First-principles data

gaseous Hf(SMe)4 by PBE0-D3(BJ) → Hf-S bond length (central atom to ligand) 2.400 Å, intrinsic atomic orbital charge on the central Hf 0.96 e, net atomic charge of the central hafnium atom by Bader partitioning 2.18 e
gaseous Hf(SH), name: (sulfanyl)hafnium by ωB97X-D3(BJ) (remark: the neutral has a lower form) → Hf–S distance 2.388 Å